Computed values

| Compound | System | Functional | Remark | Result |
|---|---|---|---|---|
| attack of H3PO4 on SiF3-OHf(OH)3 (a cluster representing hafnium silicate) that breaks the Si–O bond in water | 3 further explicit waters, etchant at 1 mol/L, associative path | r2SCAN-D4/SMD//B3LYP-D4 | this method missed its lab check; the change with temperature is unreliable; the metal has fewer neighbors than in many solids, so may react far more easily than its film; the metal may hold too few waters; forms with a further bridge, which can be much lower, were left out | log10 of the per-bond transition state theory rate in s⁻¹ at 80 °C in 1 M etchant 4.4; log10 of the per-bond transition state theory rate in s⁻¹ at 160 °C in 1 M etchant 6.1 |
| Hf0.5Zr0.5O2 (polar orthorhombic, No. 29) doped with Ga and P on 3.12% and 3.12% of the cation sites respectively | stress-free, one quasi-random Hf15Zr15GaPO64 cell, uniform polarization reversal through the tetragonal structure | LDA | the same calculation in r2SCAN+rVV10 missed its lab check; the tetragonal structure is distorted; real films switch at far lower fields | intrinsic coercive field for forward switching, from the steepest slope of the energy path 15.9 MV/cm; intrinsic coercive field from max. dE/dP along the path, backward switching 41.3 MV/cm |
| amorphous In-Ga mixed oxide with a molar In-to-Ga ratio of 2:1 | O atom (bonded to 1 In and 2 Ga; 2.86 Å from the defect) at an O vacancy holding one H (charge +1; as H on metal; the missing O was bonded to 2 In and 1 Ga; nearest metals Ga at 1.9 Å, In at 2.1 Å, In at 2.7 Å, In at 3.3 Å and In at 3.5 Å) | HSE06 on r2SCAN geometries | such values missed their lab check; a learned potential made the glass | nuclear quadrupole coupling constant C_Q of ¹⁷O 5.28 MHz |
| isolated slab with 6 metal-atom layers built from bulk ferroelectric Pca21 ZrO2 in the (001) orientation | polar axis c, 1×2 cell, with 2 × (OH⁻ added on the positive face and H⁺ added on the negative face), doped with 1 Al for Zr and 1 F for O per 53 Å² cell, dopants in the middle layers | r2SCAN+rVV10 | not checked against measurements; includes a rearrangement of a face | Al solution energy with corundum Al2O3 and HF as sources and monoclinic ZrO2 and H2O as sinks -0.210 eV per Al |
| shorted capacitor of tetragonal (P4mm) BaTiO3 (001) on SrO-ended SrRuO3(001) and under TiN(001) | 17 cation planes thick, ending in TiO2, cubic perovskite SrRuO3 and rock-salt TiN strained to fit the film, abrupt single-domain model, polarized away from the top interface, reached by spontaneous reversal from the opposite polarity, at the interface that the polarization points away from | r2SCAN+rVV10 | not checked against measurements; the top electrode is strained by up to 6.1% | O(film)–Ti(electrode) contacts per unit interface area 12.7 per nm²; length of the shortest contact between oxygen in the film and titanium in the electrode 2.01 Å; average O(film)–Ti(electrode) bond length 2.03 Å; Ti(film)–N(electrode) contacts per unit interface area 6.4 per nm²; length of the shortest contact between titanium in the film and nitrogen in the electrode 2.16 Å; average Ti(film)–N(electrode) bond length 2.16 Å |
| ZrSSe/ZrSe2 van der Waals bilayer in AbC BcA stacking, upper ZrSSe layer with Se facing ZrSe2, S facing vacuum and Zr in between | sites lettered from the bottom, anions in capitals, strained to a common lattice | HSE06 on r2SCAN+rVV10 geometries | not checked against measurements | computed E_g 1.0 eV |
| bare Al(111) | ordered monolayer of the thiol C12H10S (R-SH → RS* + ½ H2, R = biphenyl-4-yl), 4.84 molecules per nm², 2 per cell | rev-vdW-DF2 | not checked against measurements; a thicker slab binds a little more weakly | ΔE_rxn per molecule (vs uncoated surface + gas, negative if favourable) -1.65 eV; monolayer formation energy per unit area from the uncoated surface and the gas (negative if favourable) -8.0 eV/nm² |
| the gas-phase reaction CoCp(CO)2 + Si(OH)(OSiH3)3 → Co(OH)(CO)2 + Si(OSiH3)3(cyclo[CHCHCHCHCH]) | second reactant: a molecular model of a lone silanol; surface modeled: silica | transition-state theory with Eckart tunneling on PW6B95-D3(BJ)//ωB97X-D3(BJ) | not checked against measurements; another of the model's groups binds in the highest saddle, which may lie too low; needs a change of spin, so may be far slower; another path, which needs no crossing of spins, may set the rate | common logarithm of the limiting high-pressure second-order rate constant in cm³/(molecule·s) at 100 °C via the triplet pathway -39.7; common logarithm of the limiting high-pressure second-order rate constant in cm³/(molecule·s) at 200 °C via the triplet pathway -33.5; common logarithm of the limiting high-pressure second-order rate constant in cm³/(molecule·s) at 300 °C via the triplet pathway -30.4; common logarithm of the limiting high-pressure second-order rate constant in cm³/(molecule·s) at 400 °C via the triplet pathway -28.3 |
| first intermediate in the aqueous cleavage of the Si-O bond of Si(OH)3-OH by water (helped by HF) | 3 further explicit waters, etchant at 1 mol/L, associative path; at this point: adduct | B3LYP-D4/C-PCM | - | distance between the central Si and the leaving O 1.662 Å |
| amorphous In-Ga mixed oxide with a molar In-to-Ga ratio of 1:2 | O atom (bonded to 3 Ga; 3.24 Å from the defect) at an O vacancy with one H 3.6 Å away (charge -1; as H on metal; the missing O was bonded to 1 In and 2 Ga; the metals nearest to the vacant site are In at 1.5 Å, Ga at 1.7 Å, In at 2.5 Å, Ga at 3.0 Å and Ga at 3.3 Å) | HSE06 on r2SCAN geometries | such values missed their lab check; a learned potential made the glass; metals trap two of the electrons, and in HSE06 such forms are almost never as stable as charge +1 | nuclear quadrupole coupling constant C_Q of ¹⁷O 6.36 MHz |
| reaction Al(N(CH3)2)2(Me-amd)* → Al(N(CH3)2)2* + Me-amd* on Al-terminated Ni2Al3(10-11) | Me-amd: N,N'-dimethylacetamidinate | r2SCAN+rVV10//rev-vdW-DF2 | the same calculation in rev-vdW-DF2 missed its lab check; the barrier may be far too high, as the path may not begin at the reactant's lowest pose; no saddle, as the path falls straight to the products | activation energy along the proposed path, from the adsorbed reactant 0.51 eV; maximum energy along the proposed reaction path, relative to the gas-phase reactant -2.91 eV |
| gas-phase oxidative addition of CH3CH2I at Rh(hfac)(CO) to form Rh(C2H5)(hfac)I(CO) | hfac: hexafluoroacetylacetonate | r2SCAN-D4//ωB97X-D3(BJ) | the same calculation in ωB97M-V missed its lab check on activation energies; backside and radical paths weren't searched | activation enthalpy ΔH‡ at 298 K for the singlet pathway from isolated reactants -72.4 kJ/mol |